Calculated properties

α-cristobalite SiO2 (101) with silanol number αOH = 4.9 nm⁻² (single silanols), surface O atom (bonded to Si, and to Hf of the adsorbate; 0.3 Å below the adsorbate-free surface's top heavy atom) beside the adsorbed product of the step O-Hf(NEtMe)3* + H → O-Hf(NEtMe)2* + HNEtMe (earlier: Hf(NEtMe)4 binds at O-H and loses NEtMe as HNEtMe), 0.61 nm⁻² coverage
functional: r2SCAN+rVV10
remark: the product may have lower forms
bond length O-Si: 1.59 Å
bond length O-Hf (to the adsorbate): 1.99 Å